First-principles data

Pt2Ge3SeTe4 (Imm2, No. 44) / DFT (PBEsol) / lowest ω_opt(Γ) (< 0 if imaginary) 42.69 cm⁻¹
Zn2HfTiO6 (R3) / DFT (PBEsol) / lowest ω_opt(Γ) (< 0 if imaginary) 98.66 cm⁻¹ / mean clamped-ion dielectric constant 5.598 / orientationally averaged refractive index in the long-wavelength limit 2.366 / extraordinary minus ordinary refractive index -0.060
ZrP2O6F2 (P-3m1), +3% biaxial strain in the (0001) plane / SevenNet-0+D3(BJ) (machine-learned potential) / lowest ω_opt(Γ) (< 0 if imaginary) 62.39 cm⁻¹
CaLaAgCu (F-43m, No. 216) / DFT-LDA / lowest ω_opt(Γ) (< 0 if imaginary) 63.12 cm⁻¹
CdZnO2 (P63/mmc) / PBEsol+U / lowest ω_opt(Γ) (< 0 if imaginary) -29.22 cm⁻¹
ordered In0.5Al0.5Sb0.25As0.75 (P-4m2, No. 115) / DFT (PBEsol) / lowest ω_opt(Γ) (< 0 if imaginary) 36.98 cm⁻¹
ordered Mg0.75Cd0.25Te (P-43m, No. 215) / DFT (PBEsol) / lowest ω_opt(Γ) (< 0 if imaginary) 40.97 cm⁻¹ / average κL at 300 K 5.617 W/(m·K) / average κL at 300 K (isotopically pure) 5.725 W/(m·K)
Au4Si (I-42m, No. 121), -4.5% uniaxial strain along [110], other dimensions held / PET-OMat-S (machine-learned potential) / lowest ω_opt(Γ) (< 0 if imaginary) 26.45 cm⁻¹
MoVS3Se (P3m1, No. 156) / r2SCAN+D3(BJ) / lowest ω_opt(Γ) (< 0 if imaginary) 31.98 cm⁻¹
SrCaMgPSb (Cmc2_1, No. 36) / PET-OMAD-S (machine-learned potential) / lowest ω_opt(Γ) (< 0 if imaginary) 57.75 cm⁻¹ / average κL at 300 K 1.452 W/(m·K) / average κL at 300 K (isotopically pure) 1.465 W/(m·K)
Al4GaNPAs3 (Cm, No. 8) / PET-MAD-S 1.6 (machine-learned potential) / lowest ω_opt(Γ) (< 0 if imaginary) 51.61 cm⁻¹
ordered Sc0.5In0.5N (R3m, No. 160), +1.5% uniaxial strain along [0001], other dimensions held / DFT (PBEsol) / lowest ω_opt(Γ) (< 0 if imaginary) 106.0 cm⁻¹
Ta3TiRh2 (P4mm) / PET-OMat-S (machine-learned potential) / lowest ω_opt(Γ) (< 0 if imaginary) 73.20 cm⁻¹
Na2PdF6 (P-3m1), at 5 GPa / DFT (PBEsol) / lowest ω_opt(Γ) (< 0 if imaginary) -123.6 cm⁻¹ / mean clamped-ion dielectric constant 2.795 / orientationally averaged refractive index in the long-wavelength limit 1.672 / extraordinary minus ordinary refractive index -0.124
TaNi (P4/nmm) / r2SCAN meta-GGA / lowest ω_opt(Γ) (< 0 if imaginary) 142.0 cm⁻¹
LaBiO4 (C2/c) / r2SCAN+D4 / lowest ω_opt(Γ) (< 0 if imaginary) 93.64 cm⁻¹ / mean clamped-ion dielectric constant 5.039 / orientationally averaged refractive index in the long-wavelength limit 2.245
ZrTa2C (Cmmm) / HISS / lowest ω_opt(Γ) (< 0 if imaginary) 128.0 cm⁻¹
PtRh3 (Cmmm, No. 65) / optPBE-vdW / lowest ω_opt(Γ) (< 0 if imaginary) 113.2 cm⁻¹
NbPd2 (Immm, No. 71), -3% biaxial strain in the (100) plane / HSE06 hybrid DFT / lowest ω_opt(Γ) (< 0 if imaginary) 145.8 cm⁻¹
Sr2IrCd (Cm, No. 8) / HSE06 hybrid DFT / lowest ω_opt(Γ) (< 0 if imaginary) 77.61 cm⁻¹
Sr2CN2F2 (P-3m1), -1% uniaxial strain along [1-100] / optB88-vdW / lowest ω_opt(Γ) (< 0 if imaginary) 66.89 cm⁻¹
NbCuB (P-62m, No. 189) / DFT (PBEsol) / lowest ω_opt(Γ) (< 0 if imaginary) 167.3 cm⁻¹ / phonon-induced electrical resistivity parallel to the basal plane at 300 K 201.8 μΩ·cm / phonon-limited resistivity along the c axis at 300 K 44.23 μΩ·cm / e-ph coupling constant 0.623 / electronic mean free path at T = 300 K 2.277 nm
PtAu3 (C2/m) / MACE-MPA-0 (machine-learned potential) / lowest ω_opt(Γ) (< 0 if imaginary) 60.28 cm⁻¹
TiSi (titanium monosilicide) (P6_3/mmc, No. 194) / DFT (PBEsol) / lowest ω_opt(Γ) (< 0 if imaginary) 176.2 cm⁻¹
Hg2MgZn3S6 (Cm), +2.25% shear strain between [001] and [010] / PET-OMat-S (machine-learned potential) / lowest ω_opt(Γ) (< 0 if imaginary) 25.20 cm⁻¹
CaLaNi2As2 (P-3m1, No. 164) / DFT (PBEsol) / lowest ω_opt(Γ) (< 0 if imaginary) 74.97 cm⁻¹
InGa3P2Sb2 (R3m) / PET-OMAD-S (machine-learned potential) / lowest ω_opt(Γ) (< 0 if imaginary) 30.51 cm⁻¹
ordered NaBa0.5Sr0.5Sb (P-4m2, No. 115) / r2SCAN+D3(BJ) / lowest ω_opt(Γ) (< 0 if imaginary) 54.03 cm⁻¹ / mean clamped-ion dielectric constant 6.056 / orientationally averaged refractive index in the long-wavelength limit 2.461
MoBr6 (R-3), at 8 GPa / r2SCAN+rVV10 / lowest ω_opt(Γ) (< 0 if imaginary) 77.84 cm⁻¹
ordered Hg0.75Zn0.25S0.25Te0.75 (R3m, No. 160), -1.2% biaxial strain in the (11-20) plane / DFT (PBEsol) / lowest ω_opt(Γ) (< 0 if imaginary) 13.09 cm⁻¹
hexagonal molybdenum phosphide, +1.5% biaxial strain in the (11-20) plane / DFT-LDA / lowest ω_opt(Γ) (< 0 if imaginary) 400.8 cm⁻¹
Ag2CdGeSe2Te2 (C2, No. 5) / DFT-LDA / lowest ω_opt(Γ) (< 0 if imaginary) 30.08 cm⁻¹